DFT results

## CH3C(C)NH* on Pt(111)
rev-vdW-DF2 results
shortest bond from adsorbate C to surface Pt: 2.00 Å
shortest bond from adsorbate N to surface Pt: 2.07 Å
longest C-C bond length within the adsorbate: 1.49 Å
C-H bond length within the adsorbate: 1.10 Å
C-N bond length within the adsorbate: 1.31 Å
N-H bond length within the adsorbate: 1.02 Å